formula  symmetry  case  functional  remark  result
non-crystalline In–Ga–Zn oxide with [In]:[Ga]:[Zn] = 3:2:1  -  In atom (neighbours O at 2.05, 2.10, 2.15, 2.17, 2.18 and 2.47 Å; nearest metal Ga at 3.20 Å; 3.32 Å from the defect) at interstitial H (charge +1; as a hydroxyl; nearest metals Ga at 2.4 Å, In at 2.6 Å, Ga at 2.7 Å, Ga at 2.7 Å and In at 3.2 Å)  HSE06 on r²SCAN geometries  such values missed their lab check, which had only other elements; a learned potential made the glass  ¹¹⁵In C_Q 248 MHz; EFG tensor asymmetry 0.20
reaction Ni(tmeda)Cl2* → NiCl2* + tmeda* on Ni(111)  -  tmeda: tetramethylethylenediamine  harmonic transition-state theory on optB88-vdW//rev-vdW-DF2  the same calculation in rev-vdW-DF2 missed its lab check on barriers; the barrier may be far too high, as the path may not begin at the reactant's lowest pose; it probably has a faster way to split; only an estimate, as no saddle converged  lg(k<sub>fwd</sub>/s⁻¹) at 200 °C 9.9; lg(k<sub>fwd</sub>/s⁻¹) at 300 °C 10.4; lg(k<sub>fwd</sub>/s⁻¹) at 400 °C 10.9; base-10 logarithm of the per-site reverse rate constant in s⁻¹ at 300 °C and unit coverages 6.9; log10 of the reaction probability per gas-surface collision at 300 °C 0.0
clean (0001)-oriented ruthenium surface  -  one impact of a neutral 50 eV Ar atom, incident along the normal, on a line that passes 0.77 Å from Ru at the top and 1.30 Å from Ru 2.0 Å below the top, slab at 0 K  r²SCAN molecular dynamics  one trajectory, not a mean  kinetic energy of the remaining atoms at the end of the simulation (583 fs) 5.19 eV; potential energy change at the end of the simulation (583 fs) 10.77 eV; energy dissipated by the damping representing the surrounding solid by the end of the 583 fs run 17.00 eV
alpha-Al2O3  R-3c  Zr on Al's site next to Zr on Al's site, charge -2, atom: O with 2 Al at 1.72 to 1.81 Å and 2 Zr at 2.11 to 2.13 Å, 2.1 Å from the defect  HSE06 ΔSCF on r²SCAN geometries  such values missed their lab check  O 1s core-electron binding energy shift (ΔCEBE) relative to the pristine lattice -2.03 eV
bare TiSi<sub>2</sub> (001) substrate (C54 phase)  -  surface Ti atom (bonded to 8 Si, and to F of the adsorbate; 0.1 Å above the adsorbate-free surface's top heavy atom) beside reacted SiMe3F (split into C3H9Si (on Si and Ti) and F (on Ti)), coverage 0.64 per nm²  r²SCAN on r²SCAN+rVV10 geometries  the thin slab distorts; the surface is metastable, as it has a lower form; other products may be lower  Bader effective charge of titanium in the ground state 1.50 e; Bader charge on core-ionised Ti, counting the hole's positive charge 1.08 e
reaction of W(CH<sub>3</sub>)<sub>6</sub> with SiH<sub>4</sub> to form W(SiH<sub>3</sub>)(CH<sub>3</sub>)<sub>5</sub> and CH<sub>4</sub> in the gas phase  -  -  ωB97X-D3(BJ)  -  molar reaction entropy Δ<sub>r</sub>S at T = 298 K and p = 1 bar 5.0 J/(mol K); reaction zero-point energy change ΔE<sub>ZPE</sub> 6.2 kJ mol⁻¹
clean GaAs(110) slab  -  O atom (bonded to C and Al, and to Ga of the surface) of intact adsorbed AlMe2(OiPr), coverage 0.74 per nm²  r²SCAN+rVV10  -  O–C bond length 1.48 Å; O–Al bond length 1.85 Å; O–Ga(surf) bond length 2.02 Å; z − z(top heavy atom of the adsorbate-free surface) 1.3 Å
In dangling-bond defect (two In–P back bonds, one In–O) in the interfacial region of Al<sub>2</sub>O<sub>3</sub> on In-terminated InP(001)  -  0.4 Å into the InP from interface 2, the lower cation-terminated (001) face of InP against Al2O3, total charge 0, reaction: In• + HCl → In-Cl + H  r²SCAN + transition-state theory with a kT/h prefactor  one path at one site in one model; the released atom ends up bonded, not free; may include a change elsewhere in the stack; not checked against measurements  log10 k_−1 (k_−1 in s⁻¹, reverse step, ZPE-corrected) at 125 °C -5.7; log10 k_−1 (k_−1 in s⁻¹, reverse step, ZPE-corrected) at 400 °C 2.1
polar orthorhombic (Pca21) Hf<sub>0.5</sub>Zr<sub>0.5</sub>O<sub>2</sub> with Al on 6.25% of the cation sites and Ta on 6.25% of the cation sites  -  (001) film at 0% biaxial strain, one quasi-random Hf14Zr14Al2Ta2O64 cell  r²SCAN+rVV10  not checked against measurements  calculated band-gap energy (counting any defect levels) 4.21 eV
α-cristobalite SiO<sub>2</sub>(101) with single silanols (one OH per surface Si) at 4.9 per nm²  -  reaction O-Co(C5H5)* + HCOOH → O-Co(O2CH)* + CpH (co-reactant's ligand exchange; following O-H* + CoCp2 → O-Co(C5H5)* + CpH; the grafted Co is bonded to one O and one OH of the surface), 1.63 nm² cell  transition-state theory on r²SCAN+rVV10  this method missed its lab check on barriers; a lower path may exist; a spin crossing wasn't calculated; its electronic state is in doubt; the products lie above the transition state; the reference surface isn't in its lowest form  log₁₀ of the rate of crossing the barrier from the gas, per free site, in s⁻¹, at p = 1 Torr and T = 300 °C 4.5; log₁₀ of the rate of crossing the barrier from the gas, per free site, in s⁻¹, at p = 1 Torr and T = 400 °C 4.1; log10 k<sub>ads</sub>→TS (k in s⁻¹) at 100 °C 5.0; log10 k<sub>ads</sub>→TS (k in s⁻¹) at 200 °C 6.8; log10 k<sub>ads</sub>→TS (k in s⁻¹) at 300 °C 8.0; log10 k<sub>ads</sub>→TS (k in s⁻¹) at 400 °C 8.8
monoclinic HfO2  P21/c  Ba on Hf's site next to F on O's site, charge 0, spin 1/2, on the O site with 3 Hf at a mean 2.08 Å, about C1 symmetry, nucleus: Hf with 8 O at 2.04 to 2.88 Å, 2.16 Å from the atom with the most spin  r²SCAN on HSE06 geometries  this charge is never the stable one; the isotropic part lacks core polarization  A<sub>iso</sub>(¹⁷⁷Hf) -9.96 MHz; ¹⁷⁷Hf anisotropic hyperfine parameter b (A∥ = a + 2b) -0.54 MHz
second saddle point on the path by which water, aided by H<sub>3</sub>PO<sub>4</sub>, cleaves the Si–O bond of the SiO<sub>2</sub> model compound Si(OSiH<sub>3</sub>)<sub>2</sub>Cl-OSiH<sub>3</sub> in aqueous solution  -  3 further explicit waters, etchant at 1 mol/L, associative path; at this point: 2 H transfers  ωB97M-V/SMD//B3LYP-D4  a structure keeps a stray imaginary mode  Wiberg bond index of the Si–O bond to the leaving group 0.46; IAO-derived charge of the silicon center 1.78 e; charge of the departing O atom in the intrinsic atomic orbital basis -0.91 e
S atom migration along the coincidence-matched Rh(111)/TiN(111) heterointerface with N-terminated TiN  -  matched at 16:13 surface cells, rotated by 13.9°, TiN strained by -0.4% and -0.4%  RPBE  the same calculation in r2SCAN missed its lab check; an idealized interface  diffusion activation energy along [-101], including any defect formation 1.36 eV; diffusion activation energy along [1-21], including any defect formation 1.36 eV; minimum activation energy over directions, referenced to bulk diffusion -0.72 eV; Q<sub>gb</sub> − Q<sub>v</sub> + E<sub>seg</sub> (minimum over directions, E<sub>seg</sub> < 0 for segregation) -2.04 eV
interstitial O near the interface of amorphous HfO2 on amorphous InGaZn4O7  -  1.0 Å into the amorphous InGaZn4O7 from interface 2, bonded to 2 O at charge +2, bonded to 2 Hf + 1 Zn at charge -2  HISS  one site in one model; the glass itself may hold the carrier; includes a wider rearrangement of the stack; the defect moves or rebonds away from this site; not converged with the cell's size; its depth differs with its charge; the same calculation in HSE06 missed its lab check  thermodynamic transition level ε(0/-2) relative to the valence band maximum of amorphous InGaZn<sub>4</sub>O<sub>7</sub> 2.52 eV
single interstitial P atom in a-Cu<sub>50</sub>Zr<sub>50</sub>  -  relaxed from the largest voids, mean over sites  RPBE on r²SCAN geometries  not checked against measurements; a learned potential made the glass; some hops end in hardly any well  dissolution energy at the saddle point of the lowest-barrier hop, relative to bulk P -1.23 eV
HfZrO<sub>4</sub>  Pc  Y<sub>Hf</sub>-N<sub>O</sub>, an ordered alloy, in its lowest form at each charge  DD-r²SCAN  its two charges lie on unlike sites or axes; not checked against measurements  ε(3+/2+) − E<sub>v</sub> 1.73 eV; shift per unit pressure of the (+3/+2) defect level measured from the valence band edge, E<sub>T</sub> − E<sub>V</sub> -16 meV/GPa; pressure dependence of the (+3/+2) level depth below E<sub>C</sub>, d(E<sub>C</sub> − E<sub>T</sub>)/dP 29 meV/GPa
TiN  Fm-3m  Sc migration by the vacancy mechanism, on Ti's site, paired with a vacancy of Ti  PBEsol on r²SCAN geometries  not checked against measurements; activation energies built on it missed their lab check  activation energy for migration in three dimensions 3.97 eV; highest transition-state energy among the impurity hops, referenced to the ground-state impurity–vacancy complex 3.97 eV
zinc-blende AlAs  -  V<sub>Al</sub>-In<sub>Al</sub>, in the lowest form on its migration path  HSE06  a rival form or path lies close; not checked against measurements  lowest principal elastic dipole moment at charge -3 and E<sub>F</sub> = E<sub>v</sub> (positive sign: defect expands the lattice) -1.0 eV; middle eigenvalue of the elastic dipole tensor, charge state -3, E<sub>F</sub> at the valence band maximum (positive for lattice expansion) -0.2 eV; maximum eigenvalue of the elastic dipole tensor P<sub>ij</sub> for q = -3 and E<sub>F</sub> = E<sub>VBM</sub> (positive = expansive) 0.4 eV
water-solvated SnF<sub>3</sub>-OSi(OH)<sub>3</sub>  -  before any attack on the bond shown by the dash  B3LYP-D4/C-PCM  -  Sn–O(leaving group) distance 1.927 Å
the reaction Co(iPr-amd)2(g) + 4 SiH2I2(g) → CoSi2(s) + 2 SiI4(g) + 4 CH3CCH(g) + 2 CH3CN(g) + 10 H2(g) + N2(g)  -  iPr-amd: N,N'-diisopropylacetamidinate  RPBE//rev-vdW-DF2  this method missed its lab check, putting depositions too far uphill  reaction energy from total electronic energies 9.02 eV; ΔG<sub>rxn</sub> (200 °C, each gas at 1 bar) -2.29 eV; ΔG<sub>rxn</sub> (300 °C, each gas at 1 bar) -4.22 eV; ΔG<sub>rxn</sub> (400 °C, each gas at 1 bar) -6.17 eV
gaseous W(CH3S)Cl5  -  -  ωB97X-D3(BJ)  -  electric dipole moment 3.36 D
Si<sub>3</sub>Ge (P-4m2) with a substitutional N concentration of 1.9×10²⁰/cm³ (0.521% of Si lattice sites)  -  ordered alloy, periodic array of neutral dopants, site beside 4 Si, at the undoped r2SCAN lattice, site symmetry m, no spin-orbit coupling  LAK on r²SCAN geometries  not checked against measurements  M<sub>tot</sub> per dopant 1 Bohr magnetons; local magnetic moment of N 0.06 Bohr magnetons; magnetic moment on the nearest neighbors of N 0.26 Bohr magnetons
wurtzite GaN  -  P<sub>N</sub>-Al<sub>Ga</sub>, net spin 1 μB at charge +1 and 0 μB at charge 0  HISS  the pair isn't bound at some charges; from an extrapolated curve; such values missed their lab check  relaxation energy in charge state +1, from the equilibrium geometry of charge state 0 0.49 eV; dimensionless Huang–Rhys coupling constant S for the defect relaxing in charge state +1 from its charge 0 geometry 11
the reaction SiH(CH3)3* → Si(CH3)3* + H* on Ir(111) precovered with 3.1 acac per nm²  -  1.61 nm² cell, acac: acetylacetonate  r²SCAN+rVV10//rev-vdW-DF2  the same calculation in rev-vdW-DF2 missed its lab check on clean surfaces' barriers; the layer has a lower arrangement that the search missed; the barrier may be too high, as the path starts above the reactants' lowest state; the layer rearranges into a higher form than its reference, and a lower one may exist; the search may have missed a lower arrangement of the layer  transition-state energy relative to the adsorbed reactant 0.76 eV; energy of the activated complex relative to the reactant in the gas phase 0.37 eV
solid Ir(C8H13O3)3 (C8H13O3 has SMILES CC([O-])=CC(=O)OC(C)(C)C)  -  molecular crystal, space group P21/c, 4 formula units per primitive cell, hypothetical packing copied from the Fe analogue  r²SCAN+rVV10//rev-vdW-DF2  the same calculation in rev-vdW-DF2 missed its lab check on differences between like compounds  magnitude of the static lattice energy (vibrations neglected) 167.5 kJ mol⁻¹; Δ<sub>sub</sub>H at 298 K (approximated by static Δ<sub>sub</sub>E − 2RT) 162.6 kJ mol⁻¹
wurtzite AlN  P6<sub>3</sub>mc  N<sub>i</sub>-N<sub>i</sub>, charge -1, C1 symmetry, local vibrational mode: the 3rd highest of 3 found about its light atoms  HSE06 at r²SCAN's lattice  the defect has a further local mode, which wasn't calculated  harmonic vibrational wavenumber 994 1/cm
rhombohedral Bi<sub>2</sub>Se<sub>3</sub>  -  Sr<sub>Bi</sub> center  DD-RSH-CAM  this method missed its lab check  highest stable defect charge state 0.00 e; lowest thermodynamically stable charge state -1 e
amorphous Ga-Zn mixed oxide with a molar Ga-to-Zn ratio of 2:1  -  O atom (bonded to 3 Ga and 1 Zn at 1.85 to 2.29 Å), defect-free, quenched sample 3  LAK on r²SCAN geometries  such values missed their lab check; a learned potential made the glass  electric quadrupole coupling constant C_Q of the O-17 nucleus 2.16 MHz
beta-Si<sub>3</sub>N<sub>4</sub>  P6<sub>3</sub>/m  H<sub>N</sub> center, 2c (on the threefold axis) N site, charge -2, H relaxed off the site, like an interstitial beside a vacancy, no free-carrier scattering, 1e20 defects/cm³, 300 K, relaxation-time approximation  HSE06 (partly with r²SCAN force constants) + T-matrix and Boltzmann transport  the same calculation in r2SCAN missed its lab check on dopants that give free carriers; the defect's scattering is probably a little low; this method makes the pure crystal's conductivity far too high; rough, as an atom is too loosely held to be harmonic  phonon frequency at 50% cumulative lattice thermal conductivity 3.2 THz; MFP below which phonons contribute 50% of the lattice thermal conductivity 340 nm
non-crystalline In–Ga–Zn oxide with [In]:[Ga]:[Zn] = 2:1:1  -  Zn atom (neighbours O at 1.87, 1.87 and 1.99 Å; nearest metal Zn at 2.86 Å; 2.24 Å from the defect) at an O vacancy (charge +2; the missing O was bonded to 1 In, 2 Ga and 1 Zn; nearest metals In at 1.9 Å, Ga at 2.2 Å, Zn at 2.2 Å, Ga at 2.3 Å and Zn at 2.9 Å)  LAK on r²SCAN geometries  such values missed their lab check; a learned potential made the glass  ⁶⁷Zn quadrupole coupling constant (C_Q) 47.8 MHz; EFG tensor asymmetry 0.69
surface Al(C<sub>2</sub>H<sub>5</sub>)<sub>3</sub> splitting into Al(C<sub>2</sub>H<sub>5</sub>)<sub>2</sub> and C<sub>2</sub>H<sub>5</sub>, all adsorbed, on Al/Rh-terminated RhAl(110) precovered with 3.0 CH<sub>2</sub>CHCH<sub>2</sub> per nm²  -  1.01 nm² cell  harmonic transition-state theory on rev-vdW-DF2  this method missed its lab check on clean surfaces' barriers; it may split as it lands; the barrier may be too high, as the path starts above the reactants' lowest state; no saddle was found on the path; may be too fast, as any rise to the separated fragments isn't counted  lg(k<sub>fwd</sub>/s⁻¹) at 200 °C 7.7; lg(k<sub>fwd</sub>/s⁻¹) at 300 °C 8.5; lg(k<sub>fwd</sub>/s⁻¹) at 400 °C 9.1
4H-SiC  -  Rh<sub>i</sub> center, 4H polytype, charge +2, spin 1/2, about Cs symmetry, nucleus: C with 4 Si at 1.88 to 1.99 Å and 1 Rh at 2.32 Å, 2.32 Å from the atom with the most spin  r²SCAN on HSE06 geometries  in a test radical the isotropic part was over 25% off the all-electron value  isotropic HFCC for ¹³C 66.4 MHz; b(¹³C) (where A∥ = a + 2b) 11.3 MHz